Within r2SCAN meta-GGA, Sc6Sn2SiTe3 (C2/m) (at 1.5 GPa) (remark: without LO-TO splitting) is found to have a highest zone-center phonon of 303 cm⁻¹.

Within DFT-LDA, TiN (titanium(III) nitride) (F4̄3m) (remark: without LO-TO splitting) is found to have a highest zone-center phonon of 585 cm⁻¹.

La₂Pd₂O₅ (P4₂/m) ([001]–[110] shear strain: +1.5%) was studied in r2SCAN meta-GGA (remark: without LO-TO splitting), where its highest zone-center phonon equals 564 cm⁻¹.

Within r2SCAN+D3(BJ), CaTiF₆ (calcium fluorotitanate) (Fm3̄m) (remark: without LO-TO splitting) is found to have a highest zone-center phonon of 659 cm⁻¹.

Mg2Al2S3Te2 (P-3m1) (at 3 GPa) was studied in rVV10 (remark: without LO-TO splitting), where its highest zone-center phonon equals 561 cm⁻¹.

RbRhO₂ (R3̄m) was studied in DFT-LDA (remark: without LO-TO splitting), where its highest zone-center phonon equals 529 cm⁻¹.

Ta₃NbW₄ (P4/mmm) was studied in DFT (PBEsol) (remark: without LO-TO splitting), where its highest zone-center phonon equals 245 cm⁻¹.

Within PET-OMat-S (machine-learned potential), BaMg₂Cu₂ (I4/mmm) (uniaxial strain ∥ [001]: +0.75%) (remark: without LO-TO splitting) is found to have a highest zone-center phonon of 230 cm⁻¹.

Within PET-OMAD-S+D3(BJ) (machine-learned potential), GaBrCl₂ (P1) (same cell size and shape as InBrCl₂) (remark: without LO-TO splitting) is found to have a highest zone-center phonon of 287 cm⁻¹.

Within DFT (PBEsol), LiLa₂AgO₂Se₂ (P4̄m2) (remark: without LO-TO splitting) is found to have a highest zone-center phonon of 444 cm⁻¹.

In₃Al₂P₂As₃ (R3m) (+0.5% (0001) biaxial strain) was studied in r2SCAN meta-GGA (remark: without LO-TO splitting), where its highest zone-center phonon equals 434 cm⁻¹.

Within DFT (PBEsol), TmSc2O4I (P4/mmm) (remark: without LO-TO splitting) is found to have a highest zone-center phonon of 563 cm⁻¹.

Within DFT (PBEsol), SnHgSe₂ (R3m) (remark: without LO-TO splitting) is found to have a highest zone-center phonon of 162 cm⁻¹.

Cu3Ti (Fm-3m) was studied in WC (remark: without LO-TO splitting), where its highest zone-center phonon equals 280 cm⁻¹.

Within HSE06 hybrid DFT, Cu₇Si (Fm3̄m) (remark: without LO-TO splitting) is found to have a highest zone-center phonon of 268 cm⁻¹.

Hg₂SeTe (P3m1) was studied in MACE-MPA-0 (machine-learned potential) (remark: without LO-TO splitting), where its highest zone-center phonon equals 152 cm⁻¹.

Mo3SnS7Te (P3m1) was studied in HSE06+D3(BJ) (remark: without LO-TO splitting), where its highest zone-center phonon equals 480 cm⁻¹.

Within HSE03, TaCo₂B₂ (I4/mmm) (-2.25% (110) biaxial strain) (remark: without LO-TO splitting) is found to have a highest zone-center phonon of 724 cm⁻¹.

Within r2SCAN meta-GGA, TlK₂InCl₄ (P2/m) (remark: without LO-TO splitting) is found to have a highest zone-center phonon of 152 cm⁻¹.

Cd₃Sb₂S₄Te₂ (R3̄m) (same cell size and shape as Ca₃Sb₂S₄Te₂) was studied in rVV10 (remark: without LO-TO splitting), where its highest zone-center phonon equals 226 cm⁻¹.

Within vdW-DF2, KGaGeS₄ (I4̄) (remark: without LO-TO splitting) is found to have a highest zone-center phonon of 342 cm⁻¹.

Within r2SCAN meta-GGA, YTiZr (P3m1) (on the lattice of YScZr) (remark: without LO-TO splitting) is found to have a highest zone-center phonon of 187 cm⁻¹.

NiAs-type CoSb (P63/mmc) was studied in PET-OMAD-S (machine-learned potential) (remark: without LO-TO splitting), where its highest zone-center phonon equals 271 cm⁻¹.

GaAl₃Sb₃As (Pmm2) was studied in SevenNet-l3i5 (machine-learned potential) (remark: without LO-TO splitting), where its highest zone-center phonon equals 303 cm⁻¹.

K₂MgH₃F (Immm) (at 1.5 GPa) was studied in r2SCAN+D4 (remark: without LO-TO splitting), where its highest zone-center phonon equals 1332 cm⁻¹.

Within DFT (PBEsol), Ba2Cu3S5 (Cmmm) (+1% biaxial strain in the (001) plane) (remark: without LO-TO splitting) is found to have a highest zone-center phonon of 348 cm⁻¹.

Ti₃SiC (Pm3̄m) (same cell size and shape as Ti₃GaC) was studied in DFT (PBEsol) (remark: without LO-TO splitting), where its highest zone-center phonon equals 698 cm⁻¹.

Na₂AgPO₄ (I4̄2m) was studied in r2SCAN meta-GGA (remark: without LO-TO splitting), where its highest zone-center phonon equals 994 cm⁻¹.

AuGeAs₂ (C2/m) (+2% (100) biaxial strain) was studied in DFT (PBEsol) (remark: without LO-TO splitting), where its highest zone-center phonon equals 225 cm⁻¹.

Ga2SiSe (I-42d) (+0.5% biaxial strain in the (100) plane) was studied in r2SCAN meta-GGA (remark: without LO-TO splitting), where its highest zone-center phonon equals 410 cm⁻¹.

Within DFT (PBEsol), Ti3Mo5 (P4mm) (remark: without LO-TO splitting) is found to have a highest zone-center phonon of 288 cm⁻¹.

Within DFT (PBEsol), CaCl2 (Fm-3m) (remark: without LO-TO splitting) is found to have a highest zone-center phonon of 195 cm⁻¹.